r2SCAN predicts that the (150) surface of C49 TiSi2 (Cmcm) has a γ_surf of 1.75 J/m^2.
r2SCAN predicts that a (111)-oriented surface of Cu2CdGeTe2Se2 (C2) (remark: may be polar) has a γ_surf of 0.42 J/m^2.
r2SCAN predicts that the (111) surface of Ti3SnO (Pm-3m) has a γ_surf of 1.22 J/m^2.
r2SCAN+rVV10 gives a (201)-oriented surface of Na2CaI4 (Cmmm) a γ_surf of 0.22 J/m^2.
r2SCAN gives a (110)-oriented surface of Hf2Rh (Fd-3m) a γ_surf of 2.03 J/m^2.
r2SCAN gives the (101) surface of LiAu2Cd (I-4m2) a γ_surf of 0.85 J/m^2.
r2SCAN predicts that a (20-1)-oriented surface of Cu2Al2TeS3 (C2) has a γ_surf of 0.48 J/m^2.
r2SCAN predicts that a (010)-oriented surface of AlPSe2S2 (P222) has a γ_surf of 0.32 J/m^2.
r2SCAN gives the (30-31) surface of YNi4Ga6 (P-6m2) (no spin) a γ_surf of 1.39 J/m^2.
r2SCAN gives the (130) surface of clinopyroxene MgGeO3 (C2/c) a γ_surf of 1.13 J/m^2.
r2SCAN gives the (211) surface of Pm4Si3 (I-43d) a γ_surf of 1.18 J/m^2.
r2SCAN+U predicts that a (100)-oriented surface of spinel MnRh2O4 has a γ_surf of 1.60 J/m^2.
r2SCAN gives a (110)-oriented surface of chromium tantalate (I41md) a γ_surf of 1.45 J/m^2.
r2SCAN predicts that a (10-10)-oriented surface of IrB3 (P63/mmc) has a γ_surf of 1.62 J/m^2.
r2SCAN+rVV10 predicts that a (010)-oriented surface of AgInI4 (P2/c) has a γ_surf of 0.20 J/m^2.
r2SCAN predicts that a (11-21)-oriented surface of CaBeO2 (P3121) has a γ_surf of 1.43 J/m^2.